Compound  Space group  System  Method  Remark  Result
reaction RhCp(CO)2* → Rh(CO)2* + (Cp)* on Rh(211) precovered with 11.2 H per nm²  -  slab area 1.78 × 10⁻¹⁴ cm² per cell  r2SCAN+rVV10//rev-vdW-DF2  the same calculation in rev-vdW-DF2 missed its lab check on clean surfaces' barriers; only an estimate, as no saddle converged; the slab's lower magnetic state isn't used  energy of the transition state relative to the gas-phase reactant -3.54 eV
dissociation of WOCl4* into WOCl3* and Cl* on the Si-terminated (112) surface of tetragonal WSi2 precovered with 14.5 Si/nm²  -  slab area 1.24 × 10⁻¹⁴ cm² per cell  harmonic transition-state theory on RPBE//rev-vdW-DF2  the surface itself rearranges; the layer rearranges into a lower form than its reference; the search may have missed a lower arrangement of the layer; the barrier may be too low, as DFT didn't follow the whole path  log10 of the forward rate constant in s⁻¹ (200 °C) 11.9; log10 of the forward rate constant in s⁻¹ (300 °C) 12.0; log10 of the forward rate constant in s⁻¹ (400 °C) 12.1; log10 of the backward rate constant in s⁻¹ (300 °C, per site at unit coverages) -1.9; log10 of the reaction probability per collision from the gas (300 °C) -4.8
(110) CuCl  -  ligand transfer Cl* + BBr3 → Br* + BClBr2, which hands Br to a top Cu atom (originally bonded to 3 Cl), periodic surface cell, 1.60 nm² in area  r2SCAN+rVV10  the ligand ends on another atom; the whole slab distorted, so it may not be the real surface  Br-Cu distance in the product between the atoms that were meant to bond 3.18 Å
Langmuir–Hinshelwood step Co(tmeda)Cl2* + SiI3* → Co(tmeda)Cl* + SiClI3* on Si-terminated CoSi2(111)  -  tmeda: tetramethylethylenediamine  r2SCAN+rVV10//rev-vdW-DF2  this method puts whole depositions too far uphill  reaction energy (each species adsorbed separately) 1.14 eV
baddeleyite-type hafnium oxide  -  Sc_Hf-Sc_Hf complex, charge -1, spin 1/2, about C1 symmetry, nucleus: O with 2 Hf at 2.02 to 2.11 Å and 1 Sc at 2.06 Å, 2.77 Å from the atom with the most spin  r2SCAN on HSE06 geometries  this charge is never the stable one; in a test radical the isotropic part was over 25% off the all-electron value  isotropic ¹⁷O hyperfine coupling a -8.53 MHz; axial ¹⁷O hyperfine coupling b (A∥ = a + 2b) -7.46 MHz
diamond cubic Si  Fd-3m  Ga on Si's site next to S on Si's site, net spin 0 μB at charge +1 and 1 μB at charge 0  HISS + one-dimensional multiphonon theory with HSE06 coupling  from an extrapolated curve; other routes probably dominate; such values missed their lab check badly, and real capture can be far faster  direct multiphonon capture cross-section at 300 K (electron capture at charge +1) 9e-15 cm²
the reaction AlH(CH3)2* → Al(CH3)2* + H* on Al-terminated Al3Ta(110) precovered with 5.7 I per nm²  -  1.4 nm² cell  harmonic transition-state theory on rev-vdW-DF2  this method missed its lab check on clean surfaces' barriers; an adsorbed state may be short-lived  log10 of the forward rate constant in s⁻¹ (200 °C) 8.8; log10 of the forward rate constant in s⁻¹ (300 °C) 9.4; log10 of the forward rate constant in s⁻¹ (400 °C) 9.8; log10 of the backward rate constant in s⁻¹ (300 °C, per site at unit coverages) 5.2
gaseous Co(tBu-dad)  -  name: (1,4-di-tert-butyl-1,4-diazabutadiene)cobalt  binary-encounter-Bethe (BEB) theory on G0W0 levels//ωB97X-D3(BJ)  not checked against measurements; a ground state's spin is unsure  total electron-impact ionization cross section at 8 eV 0.771 Å²; total electron-impact ionization cross section at 10 eV 1.81 Å²; total electron-impact ionization cross section at 12 eV 3.22 Å²; total electron-impact ionization cross section at 15 eV 7.14 Å²; total electron-impact ionization cross section at 20 eV 15.4 Å²; total electron-impact ionization cross section at 30 eV 27.2 Å²
Si4O5N2/Si(001) interface  -  Si dangling bond (backed by three Si, a model of the Pb1 centre) with added SH (charge 0; 0.4 Å into the Si from the interface; nearest its centre are S at 0.8 Å, H at 1.2 Å and Si at 1.5 Å) in a stack  PBEsol on HSE06 geometries  atoms' shifts narrowly missed their lab check; one small model of the interface  initial-state O 1s binding-energy shift caused by the defect (one atom 3.2 Å from the defect's centre) -0.02 eV; initial-state Si 2p binding-energy shift caused by the defect (one atom 3.3 Å from the defect's centre) 0.11 eV; initial-state O 1s binding-energy shift caused by the defect (mean over 2 atoms 3.4 Å from the defect's centre) -0.05 eV; initial-state Si 2p binding-energy shift caused by the defect (one atom 3.4 Å from the defect's centre) 0.05 eV; initial-state O 1s binding-energy shift caused by the defect (one atom 3.5 Å from the defect's centre) 0.13 eV; initial-state O 1s binding-energy shift caused by the defect (one atom 3.7 Å from the defect's centre) -0.01 eV
cubic W (tungsten)  Im-3m, cubic  step edge parallel to [010] between (100) terraces, non-reconstructed (301) vicinal slab, 1 ML step height, 4.7 Å terrace width  RPBE on rescaled PBEsol geometries  such dipoles came out smaller than the few measured ones  step dipole moment per period (positive if it lowers the work function) 0.006 D
glassy In2O3  -  one He atom, at one cell's bottleneck, in a ring of 3 In and 3 O atoms, centred 1.84 Å from the nearest atom of the undisturbed glass, closest contact He to O 1.99 Å  r2SCAN+rVV10  not checked against measurements; a learned potential made the glass; bonds of the glass change  barrier to permeation (highest point of the easiest path through the glass, relative to the free gas) 1.88 eV; barrier to diffusion (highest point of the easiest path through the glass, relative to the lowest site) 1.42 eV; zero-point correction to the barrier to permeation 0.10 eV
TiC  Fm-3m  Na migration by the vacancy mechanism, on Ti's site, paired with a vacancy of Ti  PBEsol on r2SCAN geometries  not checked against measurements; a lower path may be missing; activation energies built on it missed their lab check  migration barrier (in all three dimensions) 4.84 eV; top of the highest hop in which the guest moves (above the lowest guest-vacancy pair) 4.84 eV
amorphous 3:2:1 indium-gallium-zinc oxide  -  In atom (bonded to 4 O; to 5 O without the defect; 2.78 Å from the defect) at interstitial H (charge -1; as a hydroxyl; nearest metals Ga at 2.4 Å, In at 2.5 Å, In at 2.8 Å, In at 3.0 Å and In at 3.6 Å)  HSE06 on r2SCAN geometries  such values missed their lab check, which had only other elements; a learned potential made the glass; it may ionize in a larger cell; metals trap two of the electrons, and in HSE06 such forms are almost never as stable as charge +1  quadrupole coupling C_Q of ¹¹⁵In -340 MHz
prereaction complex for the insertion Ta(CH3)3Cl2(g) + SiF2(g) → Ta(SiClF2)(CH3)3Cl(g)  -  singlet state  PW6B95-D3(BJ)//ωB97X-D3(BJ)  not checked against measurements  enthalpy at 298 K relative to the separated reactants -21.4 kJ/mol
gaseous SH(OMe)  -  name: hydrido(methoxo)sulfur  binary-encounter-Bethe (BEB) theory on G0W0 levels//ωB97X-D3(BJ)  this method missed its lab check  peak total electron-impact ionization cross section 8.74 Å²
tetragonal SrTiO3  I4/mcm  Ru on Ti's site, charge +1, spin 3/2, about C1 symmetry, nucleus: Sr with 12 O at 2.66 to 2.85 Å, 3.4 Å from the atom with the most spin, mean of 3 alike  HSE06  some of the distortion may be the host's own  quadrupole coupling eQVzz/h of ⁸⁷Sr 4.59 MHz; field-gradient asymmetry η 0.77; net spin on the atom (in its Voronoi cell) 0.001 electrons
the reaction Ni(CH2CHCH2)(Cp)* → Ni(Cp)* + CH2CHCH2* on Si-terminated NiSi2(111) precovered with 5.2 CH3 per nm²  -  1.15 nm² cell  rev-vdW-DF2  DFT didn't follow the whole path  Ni-C distance in the transition state (breaking bond) 2.14 Å; magnitude of the transition state's imaginary frequency (rigid slab) 43 cm-1; net Bader charge on the adsorbate in the transition state -0.85 e; zero-point correction to the forward barrier -0.08 eV
an O vacancy near the interface of amorphous HfO2 on amorphous SiO2 (model 2)  -  5.3 Å into the amorphous SiO2 from interface 1, total charge 0, reaction: Si-Si + H2O → Si-OH + H-Si  r2SCAN  one path at one site in one model; not checked against measurements  energy of the initial state relative to the neutral site alone and H2O in the gas -0.29 eV; energy of the transition state relative to the neutral site alone and H2O in the gas 0.69 eV; energy of the final state relative to the neutral site alone and H2O in the gas -2.11 eV
amorphous 1:1:2 indium-gallium-zinc oxide  -  O atom (bonded to 2 In and 2 Zn; 2.74 Å from the defect) at an O vacancy holding one H (charge -1; as H on metal; the missing O was bonded to 1 In, 1 Ga and 2 Zn; nearest metals In at 1.6 Å, Ga at 1.6 Å, Zn at 2.5 Å, Ga at 2.9 Å and Zn at 2.9 Å)  HSE06 on r2SCAN geometries  such values missed their lab check; a learned potential made the glass; metals trap two of the electrons, and in HSE06 such forms are almost never as stable as charge +1  quadrupole coupling C_Q of ¹⁷O 1.58 MHz
WCl5 adsorbed on α-cristobalite SiO2(101) with 4.9 F per nm²  -  coverage 0.61 per nm², intact  r2SCAN+rVV10  -  shortest bond from adsorbate W to surface F 2.53 Å; largest change in W-Cl bond length on adsorption 0.113 Å
HF2⁻ attack on a Si(GeH3)(OH)2-GeH3 cluster representing SiGe with Si–Ge bond rupture in aqueous medium  -  +1 explicit H2O, [etchant] = 1 M, associative route  r2SCAN-D4/SMD//B3LYP-D4  this method missed its lab check; with so few waters the separated reactants lie too high, so the etchant seems too reactive  Gibbs energy of the product complex relative to the separated reactants (25 °C) -87.9 kJ/mol
amorphous In-Ga-Zn oxide (In:Ga:Zn = 10:1:1)  -  O atom (bonded to 3 In and 1 Zn; 3.13 Å from the defect) at interstitial H (charge -1; as H on metal; nearest metals In at 1.8 Å, Zn at 2.2 Å, In at 2.8 Å, In at 3.2 Å and In at 3.2 Å)  LAK on r2SCAN geometries  such values missed their lab check; a learned potential made the glass; usually not the lowest form at this charge; includes a lasting rearrangement of the glass  quadrupole coupling C_Q of ¹⁷O 2.58 MHz
gas-phase ion-pair formation e⁻ + Fe(chd)(CO)3 → Fe(chd)(CO)2⁻ + CO⁺ + e⁻  -  chd: 1,3-cyclohexadiene  B2GP-PLYP-D3(BJ)//ωB97X-D3(BJ)  not checked against measurements; the double hybrid and the other functionals disagree; spin-contaminated  thermochemical threshold energy at 0 K 15.84 eV
β-silicon nitride  P63/m, hexagonal  Si_N-Mg_Si complex, nitrogen site having 3 silicon neighbours, mean distance 1.74 Å, excess of spin-up over spin-down worth 0 μB at charge +3 and 1 μB at charge +2  HISS  it has rearranged away from the named sites  mass-weighted displacement ΔQ between the charge states (+3/+2) 5.61 amu^½ Å; largest displacement of an atom between the charge states (+3/+2) 1.05 Å
amorphous Ga-Zn mixed oxide with a molar Ga-to-Zn ratio of 1:1  -  Zn atom (bonded to 4 O at 1.91 to 2.08 Å), melt-quench model no. 4, without defects  r2SCAN  such values missed their lab check; a learned potential made the glass  quadrupole coupling C_Q of ⁶⁷Zn 22.7 MHz; field-gradient asymmetry η 0.30
hexagonal WC (tungsten carbide)  P-6m2, hexagonal  vacancy-assisted Ge migration, replacing carbon, with a carbon-site vacancy as its partner  r2SCAN  not checked against measurements; activation energies built on it missed their lab check  migration barrier (within the (001) plane) 3.89 eV; upper bound on the migration barrier (in all three dimensions) 6.01 eV; top of the highest hop in which the guest moves (above the lowest guest-vacancy pair) 3.22 eV
otherwise H-terminated 4H-SiC(0001) with bilayer steps  -  reaction CH3* + H* → CH2* + H2(g) (elimination from an adsorbed fragment; the group's H leaves with the other site's H) at two neighbouring atoms of a step's edge (C-CH3 and C-H), slab model with a 2.62 nm² lateral cell  rev-vdW-DF2//r2SCAN+rVV10  not checked against measurements  reaction energy (to the separated products) 3.70 eV; reaction energy (to the adsorbed products, before desorption) 3.61 eV; desorption energy of the gaseous product 0.08 eV
defective CaTiO3 in the perovskite structure with 1 O vacancy and 2 Ca-site Na per 8 f.u.  -  lowest in energy of the arrangements tried, cell shape and volume relaxed, space group P1  r2SCAN+rVV10  not checked against measurements  share of O in the valence band edge 0.96; share of Ti in the conduction band edge 0.95
bare GaN(10-10)  -  C atom (in C2H5Al; bonded to 3 H and C) of reacted AlEt3 (split into C2H5Al (on Ga and N) and 2 × C2H5 (on Ga)), coverage 1.01 per nm²  r2SCAN ΔSCF on r2SCAN+rVV10 geometries  its lab check passed, but had no case like this; other products may be lower  core-level C 1s binding energy (from the vacuum level of the adsorbate-free surface, calibrated to one measured line) 290.14 eV
first transition state in the aqueous cleavage of the Si-N bond of Si(OH)3-N(SiH3)2 (a cluster model of silicon nitride) by acetic acid  -  3 further explicit waters, etchant at 1 mol/L, associative path; at this point: Si-O forms  B3LYP-D4/C-PCM  -  Si-N distance (bond to the leaving group) 1.831 Å; magnitude of the imaginary frequency 39 cm-1; Si-O distance (forming bond) 2.840 Å; angle between the forming bond and the bond to the leaving group 170 degrees
hydroxylated (-111) face of monoclinic-phase ZrO2 bearing 4.5 bridging OH groups per square nanometer  -  Cl atom (in Cl4Ta; bonded to Ta, and to Zr of the surface; accepting an H bond from O; Cl-Ta 2.47 Å, Cl-surface Zr 2.68 Å) of the adsorbed product of the step O-H* + TaCl5 → O-TaCl4* + HCl, adsorbed at an areal density of 0.75/nm²  HSE06 ΔSCF on r2SCAN+rVV10 geometries  its lab check passed, but had no case like this; the product may have lower forms  core-level Cl 2p3/2 binding energy (from the vacuum level of the adsorbate-free surface, calibrated to one measured line) 203.73 eV
amorphous Ga-Zn mixed oxide with a molar Ga-to-Zn ratio of 1:2  -  Ga atom (bonded to 4 O; 2.63 Å from the defect) at an O vacancy holding two H (charge +2; as one H on metal and a hydroxyl; the missing O was bonded to 1 Ga and 3 Zn; nearest metals Ga at 1.7 Å, Zn at 2.1 Å, Zn at 2.3 Å, Zn at 2.9 Å and Ga at 3.4 Å)  HSE06 on r2SCAN geometries  such values missed their lab check; a learned potential made the glass  quadrupole coupling C_Q of ⁷¹Ga 9.5 MHz